Simulation summary

When Ag (Fm-3m) is calculated with revPBE, the bulk modulus B is 79 GPa. In the lab, it shows a bulk modulus of 103.6 GPa. When FeCo7 (P-6m2) (+1.6% biaxial strain in the (0001) plane, other dimensions held) is calculated with DFT (PBEsol) (remark: doubtful), the strain energy is 9.421 meV atom⁻¹. When zinc-blende cadmium(II) telluride (F$\bar{4}$3m) (+0.75% biaxial strain in the (001) plane) is calculated with PET-OMAD-S (machine-learned potential), the strain energy is 0.434 meV atom⁻¹ and the avg. in-plane stress (+ = tension) is 0.280 GPa. We ran DFT (PBEsol) on AlGa$_3$N$_4$ (P3m1) (-0.75% uniaxial strain along [11-20]) and found that its wavenumber of the lowest-lying optical phonon at the Brillouin zone centre (negative if imaginary) is 105.6 cm^-1. We ran EAM (force field) on purple plague (AuAl$_2$) (Fm$\bar{3}$m) (+0.8% uniaxial strain along [001]) and found that its strain energy is -0.168 meV atom⁻¹ and its uniaxial normal stress (compression negative) is -0.341 GPa. We ran DFT (PBEsol) on L11 NiCu (+2% biaxial strain in the (0001) plane) and found that its strain component in the direction normal to (0001) is -1.288 %. We ran DFT (PBEsol) on CoRuGeSi (P4mm) and found that its cell volume per atom is 12.7 Å3/atom. When CdGeSb2Te5 (P3m1, #156) (biaxial ε∥ = -2.25%, (0001) plane) is calculated with rev-vdW-DF2, the strain energy is 6.679 meV atom⁻¹ and the avg. in-plane stress (+ = tension) is -1.553 GPa. When Ti2Sn3S10 (C2/m) (+2.25% uniaxial strain along [010]) is calculated with PBE+D3(BJ), the computed direct gap E$_g$,dir is 0.699 eV. We ran MACE-MPA-0 (machine-learned potential) on MnVPAs (P3m1) and found that its bulk modulus B is 123 GPa. We ran GFN1-xTB (tight binding) on B$_4$N$_3$P (Cm) (-1.5% biaxial strain in the (001) plane) and found that its directional harmonic mean hole mass ⟨1/m$_h$*⟩⁻¹ is 0.536 m_0, its strain energy is 7.094 meV atom⁻¹ and its avg. in-plane stress (+ = tension) is -10.40 GPa. We ran DFT-LDA on InGa$_2$AlO$_6$ (Cm) and found that its effective mass of electrons is 0.24 m_0.